PBEsol run on barium dititanate [C2, monoclinic], -2.4% biaxial strain in the (100) plane finished: m_e* = 0.92 m₀
PBE+D3 run on PbSnCl6 [R3, rhombohedral] finished: compression modulus = 13 GPa
LDA (VWN) run on Ge2SSe [Pmn21] finished: m_e* = 0.27 m₀
mBJ run on sodium ferrate(V) [Pmn2_1, orthorhombic], +0.8% biaxial strain in the (001) plane finished: net magnetic moment μ = 0.38 μ_B/atom